compound & symmetry & case & theory & remark & result \\
\hline
aqueous cleavage of the Si-O bond of Si(OH)3-OH by acetic acid & - & plus 3 explicit H2O, etchant conc. 1 M, proceeding associatively & r²SCAN-D4/SMD//B3LYP-D4 & this method missed its lab check & Gibbs energy of the intermediate relative to the separated reactants (adduct, 25 °C) 46.3 kJ/mol \\
β-Si₃N₄ (0001) face with 6.0 NH₂/nm² plus 6.0 NH/nm², after 4.0/nm² of the NH₂ were swapped for F & - & one impact of a neutral 50 eV Ar atom, at normal incidence, lateral offsets 1.43 Å from F (0.2 Å down from the top) and 1.64 Å from H (0.8 Å down from the top), surface at 0 K & r²SCAN molecular dynamics & one trajectory, not a mean & greatest recoil energy of any of the slab's N atoms 8.92 eV; greatest recoil energy of any of the slab's H atoms 1.83 eV; greatest recoil energy of any of the slab's F atoms 6.05 eV \\
theta-Al₂O₃ & - & Hf-Si pair (Hf_Al–Si_Al), charge +1, spin 1/2, on the Al site with 4 O at a mean 1.77 Å and the Al site with 6 O at a mean 1.93 Å, about Cs symmetry, nucleus: Al with 6 O at 1.81 to 2.00 Å, 3.05 Å from the atom with the most spin, mean of 2 alike & PBEsol on HSE06 geometries & this charge is never the stable one & quadrupole coupling eQVzz/h of ²⁷Al -4.73 MHz; net spin on the atom (in its Voronoi cell) 0.012 electrons \\
amorphous indium zinc oxide with an atomic In:Zn ratio of 1:5 & - & O atom (neighbours Zn at 1.96 Å (which has 4 O), Zn at 1.97 Å (4 O), Zn at 2.09 Å (5 O), In at 2.10 Å (5 O)), sample 4, generated by quenching, no defect introduced, smeared by 1 eV, energy axis anchored to the peak position measured for ZnO & r²SCAN with half a core hole & not checked against measurements; a learned potential made the glass & peak cross-section of the O K-edge absorption (1st of 4 peaks) 1.11 Mb; peak cross-section of the O K-edge absorption (2nd of 4 peaks) 0.73 Mb; peak cross-section of the O K-edge absorption (3rd of 4 peaks) 0.86 Mb; peak cross-section of the O K-edge absorption (4th of 4 peaks) 0.52 Mb \\
InCl₂(H₂O)–OIn(OH)₂(H₂O) + H2O (aqueous In–O cleavage, In₂O₃ cluster model) & - & hydrolysis in pure H₂O, 3 explicit waters in addition to the reactants & PBE0-D3(BJ)/SMD//B3LYP-D4 & this method missed its lab check; includes the metal's uptake of water; the metal may hold too few waters; forms with a further bridge, which can be much lower, were left out & Gibbs energy of the reactant complex relative to the separated reactants (25 °C) -38.5 kJ/mol; Gibbs energy of the transition state relative to the separated reactants (In-O breaks, 25 °C) 1.2 kJ/mol; Gibbs energy of the product complex relative to the separated reactants (25 °C) -15.2 kJ/mol \\
monoclinic ZrO₂ & P2₁/c, no. 14 & Al-C pair (Al_Zr–C_O), energetically preferred configuration in each charge state & DD-r²SCAN & not checked against measurements & transition level above valence band (+3/+2) 3.41 eV; pressure coefficient of the transition level's height above the valence band (+3/+2) -6 meV/GPa; pressure coefficient of the transition level's depth below the conduction band (+3/+2) 8 meV/GPa \\
SiO₂(101) (α-cristobalite, 4.9 single silanols/nm²) & - & band of the Zn-O stretch of O bonded to Hf and Zn (one mode per cell) at the reacting site after the step Zn-O-H* + Hf(NMe2)4 → Zn-O-Hf(NMe2)3* + HNMe2 (earlier: ZnMe2 binds at O-H and loses Me as CH4, then H2O replaces the grafted group's Me with OH, releasing CH4), 1.6 nm² supercell & r²SCAN+rVV10 & the product may have lower forms & mean length of the stretching bonds 1.964 Å; Cartesian force constant between the bond's two atoms (along the bond) 6.1 eV/Å²; share of the named motion in the band 78 % \\
transition state of the gas-phase protolysis Rh(EtCp)(cod) + HI → Rh(cod)I + EtCpH & - & singlet path; EtCpH: 1-ethylcyclopentadiene, cod: 1,5-cyclooctadiene & ωB97X-D3(BJ) & - & H-C distance (forming bond) 1.41 Å; H-C Mayer bond order (forming bond) 0.40 \\
rhombohedral Bi₂Se₃ & R3̄m, no. 166 & interstitial Mg (Mgᵢ) & r²SCAN+rVV10 & - & Bader charge of the Mg atom (defect charge +2) 1.67 e \\
adatom-reconstructed clean Ge(111)-2×2 & - & reaction GeH3Cl(g) → GeH3* + Cl* (dissociative adsorption; GeH3 goes to the Ge rest atom and Cl to the Ge adatom) at an adatom and the nearest rest atom (bare Ge and bare Ge), surface cell area 1.66 nm² & HSE06-D3(BJ)//r²SCAN+rVV10 & r2SCAN+rVV10 missed its lab check on barriers & activation barrier (from the adsorbed state) 0.20 eV; transition-state energy (relative to the separated reactants) -0.32 eV; reverse barrier 1.30 eV; overall barrier (largest rise from any state to a later one) 0.20 eV \\
amorphous In-Ga-Zn oxide (In:Ga:Zn = 2:1:2) & - & O atom (neighbours Ga at 1.86 Å (which has 4 O), Zn at 2.08 Å (4 O), In at 2.22 Å (4 O), In at 2.31 Å (6 O); 4.06 Å from the defect) at an O vacancy holding one H (charge 0; as H on metal; the missing O was bonded to 1 In and 3 Zn; nearest metals Zn at 1.8 Å, Zn at 2.3 Å, Zn at 2.3 Å, In at 3.1 Å and Zn at 3.6 Å) & r²SCAN & not checked against measurements; a learned potential made the glass; this form is never the stable one in HSE06 & isotropic ¹⁷O hyperfine coupling -37.7 MHz; principal ¹⁷O hyperfine value (smallest in size) -27.6 MHz; principal ¹⁷O hyperfine value (middle in size) -27.7 MHz; principal ¹⁷O hyperfine value (largest in size) -57.8 MHz \\
2H-MoS₂ & - & N-W pair (N_S–W_Mo), 2H polytype, at the measured lattice, charge 0, Cs symmetry, local vibrational mode: the 3rd highest of 3 & r²SCAN & - & isotope shift of the harmonic wavenumber (¹⁵N in place of ¹⁴N at the defect's N) -17.4 cm-1 \\